Tl2DyInI6 (thallium dysprosium indium iodide) (R3, No. 146) by r²SCAN+rVV10 (remark: 4f levels left out) -> energy above the ground-state hull 48 meV/atom, ρ_calc 5.43 g cm⁻³, formation energy with SOC -0.951 eV/atom
Hf3Cu4Si2 (hafnium copper silicide) (P-62m, No. 189) by r2SCAN -> lightness (L*) 77, a* value 0.00, b* (CIELAB color) -1, C* 1
Pt7SnP2 (platinum tin phosphide) (I4/mmm, No. 139) by r2SCAN -> calculated Eg (with SOC) 0.00 eV
Zr-W-Mo compound ZrW14Mo (Cmmm, No. 65) by r2SCAN -> lightness (L*) 80, a* value 1, b* (CIELAB color) 2, C* 2